When the point defect v<sub>Sc</sub> in C-type Sc<sub>2</sub>O<sub>3</sub> (charge -3, on the Sc site with 6 O at 2.12 Å, atom: Sc with 6 O at 1.99 to 2.23 Å, 3.2 Å from the defect) is calculated with HSE06 ΔSCF on r2SCAN geometries (remark: such values missed their lab check, which had only other elements), the scandium 2p core-electron binding energy minus its value at the same site in the defect-free lattice is -1.04 eV and the Sc 2p core-level shift with respect to the site-averaged pristine bulk value is -1.07 eV.